Computed values

At the HSE06 level, Sr2LuPO6 (Fm-3m) (initial symmetry C2/m) shows a calculated Eg (direct) of 6.669 eV and a relative energy E_rel (reference: Fm-3m structure) of 0.00 meV atom⁻¹.

At the r2SCAN+D3(BJ)-ATM level, ScVO4 (P2/c) (-2.4% uniaxial strain parallel to [010]) shows a strain energy of 2.679 meV atom⁻¹ and a uniaxial tensile stress (negative in compression) of -3.678 GPa.

At the HSE06+D3 level, Ga4Te3Se (P3m1) shows a length of lattice vector a of 4.002 Å, a unit-cell parameter c of 16.95 Å, a density of 5.230 g/cm^3, an average nearest-neighbour interatomic distance of 2.531 Å, a shortest center-to-vertex distance in the Se coordination polyhedron of 2.536 Å and a longest center-to-vertex distance in the Se coordination polyhedron of 2.536 Å.

According to BEEF-vdW, Cd2Zn2S3Se (Cmm2) has a calculated VBM–CBM gap of 1.14 eV.

According to AM05, Ga2Al4N5P (P3m1) (+0.75% biaxial strain in the (11-20) plane) has a N(E) within ~0.4 eV of EF of 0.071 states/eV per atom.

At the TPSS level, CdGa (P-6m2) (fixed MgGa cell) shows a N(E) within ~0.2 eV of EF of 0.394 states/eV per atom.

At the BEEF-vdW level, chalcopyrite AgFeSe2 shows a magnetic moment per atom of 0.00 μB per atom.

According to HSE06, YSeF (P63mc) (fixed BiSeF cell) has a calculated VBM–CBM gap of 3.50 eV.

According to HSE06, zinc-blende BeSe (F-43m) (biaxial ε∥ = +0.5%, (001) plane) has a calculated VBM–CBM gap of 3.46 eV. In the lab, unstrained BeSe (F-43m) shows a band gap of 4.2 eV.

At the HISS level, Ag2CdGeSe2Te2 (C2) shows a calculated Eg (direct) of 1.134 eV.

According to PBEsol, Cd3HgS4 (Cmmm) has a calculated VBM–CBM gap of 0.00 eV.

At the PET-OMAD-S (machine-learned potential) level, NbTaSi2C4 (P3m1) (uniaxial ε_[11-20] = -2.4%, ε⊥ = 0) (remark: without LO-TO splitting) shows a highest Γ-point phonon frequency of 744 1/cm.